- YCl3 (C2/m): PBE+D3(BJ) computed bandgap energy 4.56 eV
- CuNiO<sub>4</sub> (#74): DFT-r2SCAN (remark: doubtful: it includes the strain energy of another functional's geometry) formation energy per atom -0.51 eV per atom
- ScTaRu2Si2 (#31): DFT-PBE cell parameter a 4.010 Å, length of lattice vector b 6.304 Å, c-axis lattice parameter 7.296 Å
- Ag<sub>2</sub>Li (#10), (0 0 1) facet, 20.2 Å slab: PBE+D3 surface energy per unit area 1.27 J/m^2
- SnAgAu<sub>2</sub> (#187), (11-20) facet, 4.2 Å slab: DFT-PBEsol surface energy per unit area 0.77 J/m^2
- VTiHf<sub>2</sub>O<sub>8</sub> (#8): DFT-PBE (remark: doubtful) directional harmonic mean hole mass ⟨1/m<sub>h</sub>*⟩⁻¹ 6.714 m₀
- Ga<sub>4</sub>SeS<sub>5</sub> (#1): PET-MAD-S 1.6+D3(BJ) (machine-learned potential) volume per atom 21.7 A^3/atom
- AlCu (Pmmn), (001) surface, 5.2 Å film: DFT-PBE surface energy per unit area 1.19 J/m^2
- MoTaS<sub>4</sub> (#187), vanadium-on-Mo substitution, 1-in-4 doping, with +1% equibiaxial strain parallel to (0001): PBE+D3(BJ) near-Fermi-level density of states (DOS, window half-width ≈ 0.4 eV) 0.447 states/eV per atom
- MoTiN (#74), (1 1 0) facet, 5.9 Å slab: DFT-PBEsol mean nearest-neighbour distance 1.962 Å, z<sub>max</sub> − z<sub>min</sub> of the slab's atomic positions 4.504 Å, shortest interatomic contact 1.856 Å
- In<sub>2</sub>PSb (#115), neutral P on the Sb site, 32-atom supercell: DFT-PBEsol computed gap between the highest occupied and lowest unoccupied levels 0.000 eV
- NbMoS4 (C2/m), sheet, 1 layer: PBE+D3(BJ) energy of cleavage 0.56 J/m^2
- Cd<sub>5</sub>S<sub>2</sub>Se<sub>2</sub>Te (#119): DFT-PBEsol volume per atom 28.0 A^3/atom
- SiC (P63/mmc), (10-10) surface, 12.4 Å film: SCAN (remark: doubtful: it includes the strain energy of another functional's geometry) surface energy per unit area 3.36 J/m^2 [lab value: SiC (hexagonal, P63mc): mean surface energy 3 J/m²]
- HfSSe (Pm), neutral Se-on-S antisite (site 3 of 4), 24-atom cell: PBE+D3(BJ) average nearest-neighbor outward relaxation at the defect site 0.024 Å, largest displacement of a host atom 0.028 Å
- SnPb<sub>2</sub>O<sub>3</sub> (#11): rev-vdW-DF2 volume per atom 19.7 A^3/atom
- Ni<sub>3</sub>PdRu<sub>4</sub>Si<sub>4</sub> (#6), neutral Pd on the Si site (next to 2 Ni, 2 Pd and 5 Ru), 24-atom supercell: rev-vdW-DF2 near-Fermi-level density of states (DOS, window half-width ≈ 0.4 eV) 0.814 states/eV per atom
- ZnSnF6 (Pm), Pb substituting for Sn, 1 in 4: HSE06@PBE computed gap between the highest occupied and lowest unoccupied levels 2.766 eV
- TiZrSi<sub>2</sub> (#31), (1 0 0) facet, 5.5 Å slab: DFT-PBE (remark: doubtful: it includes the strain energy of another functional's geometry) surface energy per unit area 1.84 J/m^2
- LiYS2 (R-3m), neutral Li vacancy, 28-atom cell, from the pure elements: DFT-PBEsol E<sub>form</sub> 3.56 eV
- Ge<sub>2</sub>STe (#160), neutral S vacancy, 28-atom supercell: rev-vdW-DF2 computed width of the largest electronic gap close to E<sub>F</sub> 0.424 eV, computed gap between the highest occupied and lowest unoccupied levels 0.057 eV
- cuprite cuprous oxide, (1 1 1) facet, 4.9 Å slab: DFT (LDA) (remark: doubtful: it includes the strain energy of another functional's geometry) surface energy per unit area 1.47 J/m^2
- GaSr<sub>6</sub>N<sub>5</sub> (#193), C-on-N substitution (3-fold site), on 1 of 10 sublattice sites: AM05 (remark: doubtful: it includes the strain energy of another functional's geometry) substitutional energy 3.57 eV
- Sn<sub>2</sub>KRbO<sub>3</sub> (#166), neutral Rb vacancy, (0001) biaxial strain ε = +1% (indexed on the ordered crystal's axes), 28 atoms per cell: DFT-PBEsol computed width of the largest electronic gap close to E<sub>F</sub> 1.222 eV, computed gap between the highest occupied and lowest unoccupied levels 0.000 eV
- SiGe (#166), (11-20) facet, 7.9 Å layer with hydrogen surface passivation: DFT (LDA) ionization energy 4.68 eV
- Si<sub>3</sub>C (#166), P-on-C substitution, on 1 of 8 sublattice sites: DFT-PBEsol substitutional energy -0.55 eV
- Ti<sub>2</sub>GeSi<sub>3</sub> (#5), (1 0 0) facet, 4.2 Å slab: DFT-PBE surface energy per unit area 1.45 J/m^2
- TaCoSb (F-43m), neutral Co-on-Ta antisite, 24-atom cell, from the pure elements: DFT-PBE E<sub>form</sub> -1.13 eV
- NaMnH4 (Cmmm): DFT-PBE net magnetic moment μ 0.47 μ_B/atom
- Ta2Se3S (P3m1): DFT (LDA) (remark: doubtful: it includes the strain energy of another functional's geometry) excess enthalpy over a mechanical mixture of P-3m1 TaSe<sub>2</sub> and P-3m1 TaS<sub>2</sub> 2.925 meV atom⁻¹
- TlScS<sub>2</sub> (#194), (11-20) facet, 9.3 Å slab: DFT (LDA) conduction band minimum below the vacuum level 3.26 eV
- Sn<sub>2</sub>CuCoNb<sub>2</sub> (#156), (11-20) facet, 8.7 Å slab: DFT-r2SCAN work function Φ 4.50 eV